{"formula": "hydroxylated monoclinic HfO2(001) surface (7.6 bridging OH/nm²)", "case": "Si atom (bonded to 4 F, and to O of the surface) of intact adsorbed SiF4, θ = 0.95 nm⁻²", "xc": "HSE06 ΔSCF on r2SCAN+rVV10 geometries", "remark": "not checked against measurements", "core-level Si 2p3/2 binding-energy shift (relative to Si bonded to 4 F in gaseous SiF4) [eV]": -3.13}